Calculated properties

According to DFT-r2SCAN, tetragonal MgLa2 [I4/mmm] has an E_f of -0.09 eV/atom.

At the DFT-r2SCAN level, monoclinic WBiAsO6 [Pc] shows an E_f of -1.78 eV/atom.

At the r2SCAN+rVV10 level, Na5(CN2)2(N3) [Cm] shows an E_f of -0.42 eV/atom.

According to DFT-r2SCAN, Ru5B7 [P-6m2] has an E_f of -0.36 eV/atom.

According to r2SCAN+rVV10, WCI2 [Imm2] has an E_f of 0.69 eV/atom.

According to DFT-r2SCAN, trigonal Pt2TlS3 [P-3m1] has an E_f of -0.55 eV/atom.

According to DFT-PBEsol, hexagonal WTiP2 [P6_3/mmc] has an E_f of -0.92 eV/atom.

At the r2SCAN+rVV10 level, monoclinic BaCsP7 [P2_1/m] shows an E_f of -0.55 eV/atom.

At the DFT-r2SCAN level, trigonal CoMg6Ge2H7 [P-3m1] shows an E_f of -0.20 eV/atom.

At the DFT-PBE level, orthorhombic Au2PtBa [Cmcm] shows an E_f of -0.41 eV/atom.

At the r2SCAN+rVV10 level, orthorhombic ScHgCsSe3 [Cmcm] shows an E_f of -1.32 eV/atom.

At the DFT-r2SCAN level, tetragonal RaIF [P4/nmm] shows an E_f of -3.14 eV/atom.

At the DFT-r2SCAN level, TiMo2B4 [Immm] shows an E_f of -0.75 eV/atom.

According to r2SCAN+rVV10, SnBi2Po2Te2 [R-3m] has an E_f of -0.24 eV/atom.

At the HSE06+D3 level, rhombohedral GaSeI [R3m] shows an E_f of -0.61 eV/atom.

At the DFT-HSE06 level, tetragonal ZnLi2SiTe4 [I-42m] shows an E_f of -0.63 eV/atom.